Computed values

Within DFT (PBEsol), the vacancy-mediated Si self-diffusion jump in titanium disilicide (TiSi2) (space group No. 70) (2.79 Å jump with fractional vector 0.5, -0.18, 0, with a the shortest axis and c the longest) (remark: not checked against measurements) is found to have a migration energy Em of 0.52 eV.
Within RPBE, the Hf solute–vacancy exchange jump into a neighboring Au site of gold (Au) (space group No. 225) (2.92 Å jump with fractional vector 0, 0.5, 0.5) (remark: not checked against measurements; may depend on the cell's size) is found to have a migration energy Em of 1.08 eV.
Within RPBE, the vacancy-mediated Si self-diffusion jump in Rh2Si (space group No. 62) (3.5 Å jump with fractional vector 0.45, -0.5, 0.21) (remark: not checked against measurements) is found to have a migration energy Em of 2.87 eV.
Within DFT (r2SCAN), the vacancy-mediated Al self-diffusion jump in Al8Mo3 (space group No. 12) (2.69 Å jump with fractional vector 0.04, -0.5, -0.19, from the 4i Al site whose nearest neighbor is Al at 2.65 Å to the 4i Al site whose nearest neighbor is Al at 2.68 Å, cell with β = 101°) (remark: not checked against measurements) is found to have a migration energy Em of 0.56 eV and an energy barrier for the reverse jump of 0.71 eV.